DFT results

Ca2CdSnN (P4/mmm) by PBEsol => bulk resistivity × MFP, basal plane 13.85 10⁻¹⁶ Ω m², ρλ product along [001] 12.83 10⁻¹⁶ Ω m², Poisson's ratio (Voigt–Reuss–Hill average) 0.263, longitudinal wave speed c$_{L}$ in a polycrystal 4.649 km/s, transverse elastic wave velocity in the polycrystal 2.637 km/s, θ$_{D}$ from elastic constants 316.4 K
LaRuRh2B (P4/mmm) by PBEsol => bulk resistivity × MFP, basal plane 12.17 10⁻¹⁶ Ω m², ρλ product along [001] 8.660 10⁻¹⁶ Ω m², Poisson's ratio (Voigt–Reuss–Hill average) 0.302, longitudinal wave speed c$_{L}$ in a polycrystal 5.498 km/s, transverse elastic wave velocity in the polycrystal 2.927 km/s, θ$_{D}$ from elastic constants 394.4 K
TaPt$_{2}$Ag (I4/mmm), on the lattice of HfPt2Ag by BEEF-vdW => bulk resistivity × MFP, basal plane 25.86 10⁻¹⁶ Ω m², ρλ product along [001] 21.84 10⁻¹⁶ Ω m²
Zr$_{4}$NiSi (I422) by PBEsol => bulk resistivity × MFP, basal plane 16.13 10⁻¹⁶ Ω m², ρλ product along [001] 11.07 10⁻¹⁶ Ω m², Poisson's ratio (Voigt–Reuss–Hill average) 0.406, longitudinal wave speed c$_{L}$ in a polycrystal 4.770 km/s, transverse elastic wave velocity in the polycrystal 1.898 km/s, θ$_{D}$ from elastic constants 243.2 K
CaScSe$_{2}$ (R-3m), on the lattice of CaYSe2 by r2SCAN => bulk resistivity × MFP, basal plane 15.63 10⁻¹⁶ Ω m², ρλ product along [001] 28.98 10⁻¹⁶ Ω m²
Ir, +0.8% biaxial strain in the (111) plane by r2SCAN => bulk resistivity × MFP, basal plane 3.735 10⁻¹⁶ Ω m², ρλ product along [001] 3.816 10⁻¹⁶ Ω m², energy relative to the unstrained structure 4.494 meV atom⁻¹, mean in-plane stress σ$_{∥}$ (positive = tensile) 6.198 GPa
NiZnAs (P4/nmm) by PBEsol => bulk resistivity × MFP, basal plane 11.15 10⁻¹⁶ Ω m², ρλ product along [001] 11.93 10⁻¹⁶ Ω m², Poisson's ratio (Voigt–Reuss–Hill average) 0.323, longitudinal wave speed c$_{L}$ in a polycrystal 4.842 km/s, transverse elastic wave velocity in the polycrystal 2.476 km/s, θ$_{D}$ from elastic constants 341.9 K
rock-salt ZrN (Fm-3m), +3% uniaxial strain along [111], other dimensions held by r2SCAN => bulk resistivity × MFP, basal plane 7.087 10⁻¹⁶ Ω m², ρλ product along [001] 6.994 10⁻¹⁶ Ω m², energy relative to the unstrained structure 14.22 meV atom⁻¹, tension-positive uniaxial stress 12.31 GPa
CsN$_{2}$ (I4/mmm) by r2SCAN => bulk resistivity × MFP, basal plane 25.45 10⁻¹⁶ Ω m², ρλ product along [001] 12.54 10⁻¹⁶ Ω m²
HfPt$_{2}$Ni (I4/mmm) by PBEsol => bulk resistivity × MFP, basal plane 15.27 10⁻¹⁶ Ω m², ρλ product along [001] 14.05 10⁻¹⁶ Ω m²
SrRhGeSi$_{2}$ (I4mm) by PBEsol => bulk resistivity × MFP, basal plane 18.62 10⁻¹⁶ Ω m², ρλ product along [001] 15.25 10⁻¹⁶ Ω m², Poisson's ratio (Voigt–Reuss–Hill average) 0.312, longitudinal wave speed c$_{L}$ in a polycrystal 5.259 km/s, transverse elastic wave velocity in the polycrystal 2.750 km/s, θ$_{D}$ from elastic constants 347.2 K
AlB2-type MgB$_{2}$ (P6/mmm) by PBEsol => bulk resistivity × MFP, basal plane 8.312 10⁻¹⁶ Ω m², ρλ product along [001] 10.65 10⁻¹⁶ Ω m²
Au$_{2}$Ag$_{3}$In (P-6m2) by PBEsol => bulk resistivity × MFP, basal plane 10.63 10⁻¹⁶ Ω m², ρλ product along [001] 12.19 10⁻¹⁶ Ω m², Poisson's ratio (Voigt–Reuss–Hill average) 0.408, longitudinal wave speed c$_{L}$ in a polycrystal 3.381 km/s, transverse elastic wave velocity in the polycrystal 1.333 km/s, θ$_{D}$ from elastic constants 172.6 K
HfNb2Al (P4/mmm) by r2SCAN => bulk resistivity × MFP, basal plane 12.40 10⁻¹⁶ Ω m², ρλ product along [001] 9.764 10⁻¹⁶ Ω m²
SrZrPt$_{2}$ (P4/mmm) by r2SCAN => bulk resistivity × MFP, basal plane 13.29 10⁻¹⁶ Ω m², ρλ product along [001] 18.20 10⁻¹⁶ Ω m²
Au3Ag (P-6m2) by PBEsol => bulk resistivity × MFP, basal plane 7.864 10⁻¹⁶ Ω m², ρλ product along [001] 11.11 10⁻¹⁶ Ω m²